At the LDA level, B1 Lu1 Ru3 [#221] shows a bulk modulus B of 236 GPa.